DFT results

Cr3Si-type Nb3Pt, r2SCAN structure by HSE (remark: the lattice has imaginary phonons at 295 K in one or more functionals) → G/A (ballistic) across (001) 0.496 ×10¹⁵ S/m², G/A (ballistic) across (110) 0.513 ×10¹⁵ S/m², G/A (ballistic) across (111) 0.516 ×10¹⁵ S/m²
O1 Ti6 in P-31c, r2SCAN structure by HSE → G/A (ballistic) across (0001) 0.316 ×10¹⁵ S/m², G/A (ballistic) across (10-10) 0.296 ×10¹⁵ S/m², G/A (ballistic) across (11-20) 0.297 ×10¹⁵ S/m², G/A (ballistic) across (10-11) 0.295 ×10¹⁵ S/m²
antiperovskite Sc3TlC, r2SCAN structure by HSE (remark: its Fermi surface is small, so slight doping could change this greatly) → G/A (ballistic) across (001) 0.0217 ×10¹⁵ S/m², G/A (ballistic) across (110) 0.0196 ×10¹⁵ S/m², G/A (ballistic) across (111) 0.0201 ×10¹⁵ S/m²
L21 Ru2NbAl by r²SCAN (remark: not checked against measurements; it has a gap in HSE06, so may be no metal) → G/A (ballistic) across (001) 0.0317 ×10¹⁵ S/m², G/A (ballistic) across (110) 0.0337 ×10¹⁵ S/m², G/A (ballistic) across (111) 0.0351 ×10¹⁵ S/m², direction-averaged specific Sharvin conductance 0.0337 ×10¹⁵ S/m²
Ca1 Ge2 Pt2 in P4/nmm, r2SCAN structure by r²SCAN → G/A (ballistic) across (001) 0.177 ×10¹⁵ S/m², G/A (ballistic) across (100) 0.683 ×10¹⁵ S/m², G/A (ballistic) across (110) 0.683 ×10¹⁵ S/m², G/A (ballistic) across (101) 0.635 ×10¹⁵ S/m², G/A (ballistic) across (111) 0.656 ×10¹⁵ S/m²
Mg3FeAl9Si5 in P-62m, r2SCAN structure by GGA-PBEsol → G/A (ballistic) across (0001) 0.278 ×10¹⁵ S/m², G/A (ballistic) across (10-10) 0.269 ×10¹⁵ S/m², G/A (ballistic) across (11-20) 0.272 ×10¹⁵ S/m², G/A (ballistic) across (10-11) 0.275 ×10¹⁵ S/m²
Au5 K3 Tl1 in Imma, r2SCAN structure, axes a < c < b by r2SCAN+SOC → G/A (ballistic) across (001) 0.159 ×10¹⁵ S/m², G/A (ballistic) across (100) 0.211 ×10¹⁵ S/m², G/A (ballistic) across (010) 0.144 ×10¹⁵ S/m², G/A (ballistic) across (110) 0.208 ×10¹⁵ S/m², G/A (ballistic) across (101) 0.195 ×10¹⁵ S/m², G/A (ballistic) across (011) 0.156 ×10¹⁵ S/m²
potassium graphite (KC8), r2SCAN structure, axes a < b < c by r²SCAN → G/A (ballistic) across (001) 0.0769 ×10¹⁵ S/m², G/A (ballistic) across (100) 0.478 ×10¹⁵ S/m², G/A (ballistic) across (010) 0.458 ×10¹⁵ S/m², G/A (ballistic) across (110) 0.459 ×10¹⁵ S/m², G/A (ballistic) across (101) 0.467 ×10¹⁵ S/m², G/A (ballistic) across (011) 0.427 ×10¹⁵ S/m²
LaCu2 in P6/mmm, r2SCAN structure by r²SCAN → G/A (ballistic) across (0001) 0.508 ×10¹⁵ S/m², G/A (ballistic) across (10-10) 0.691 ×10¹⁵ S/m², G/A (ballistic) across (11-20) 0.717 ×10¹⁵ S/m², G/A (ballistic) across (10-11) 0.647 ×10¹⁵ S/m²
SnP in I4mm, r2SCAN structure by HSE → G/A (ballistic) across (001) 0.215 ×10¹⁵ S/m², G/A (ballistic) across (100) 0.775 ×10¹⁵ S/m², G/A (ballistic) across (110) 0.673 ×10¹⁵ S/m², G/A (ballistic) across (101) 0.660 ×10¹⁵ S/m², G/A (ballistic) across (111) 0.628 ×10¹⁵ S/m²
Ga1 Lu1 Pt1 in Pnma, r2SCAN structure, axes b < a < c by LAK → G/A (ballistic) across (001) 0.383 ×10¹⁵ S/m², G/A (ballistic) across (100) 0.587 ×10¹⁵ S/m², G/A (ballistic) across (010) 0.523 ×10¹⁵ S/m², G/A (ballistic) across (110) 0.570 ×10¹⁵ S/m², G/A (ballistic) across (101) 0.540 ×10¹⁵ S/m², G/A (ballistic) across (011) 0.497 ×10¹⁵ S/m²
Al2 C1 Ta3 in P4132, r2SCAN structure by r²SCAN → G/A (ballistic) across (001) 0.227 ×10¹⁵ S/m², G/A (ballistic) across (110) 0.218 ×10¹⁵ S/m², G/A (ballistic) across (111) 0.218 ×10¹⁵ S/m²
cubic ReO3, r2SCAN structure by LAK → G/A (ballistic) across (001) 0.496 ×10¹⁵ S/m², G/A (ballistic) across (110) 0.588 ×10¹⁵ S/m², G/A (ballistic) across (111) 0.618 ×10¹⁵ S/m²
Ag3 Ca5 in I4/mcm, r2SCAN structure by GGA-PBEsol → G/A (ballistic) across (001) 0.316 ×10¹⁵ S/m², G/A (ballistic) across (100) 0.365 ×10¹⁵ S/m², G/A (ballistic) across (110) 0.358 ×10¹⁵ S/m², G/A (ballistic) across (101) 0.357 ×10¹⁵ S/m², G/A (ballistic) across (111) 0.359 ×10¹⁵ S/m²
In1 La1 Pt1 in P-62m, r2SCAN structure by HSE → G/A (ballistic) across (0001) 0.521 ×10¹⁵ S/m², G/A (ballistic) across (10-10) 0.325 ×10¹⁵ S/m², G/A (ballistic) across (11-20) 0.322 ×10¹⁵ S/m², G/A (ballistic) across (10-11) 0.488 ×10¹⁵ S/m²
H2 Ta1 in Fm-3m, r2SCAN structure by r2SCAN+SOC → G/A (ballistic) across (001) 1.02 ×10¹⁵ S/m², G/A (ballistic) across (110) 0.985 ×10¹⁵ S/m², G/A (ballistic) across (111) 0.994 ×10¹⁵ S/m²